Simulation summary

Sn₂PdLa(001) [Cmcm, no. 63] | r²SCAN | workfunction 3.99 eV
Fe₂TmB₂(001) [I4/mmm, no. 139] | r²SCAN | workfunction 2.38 eV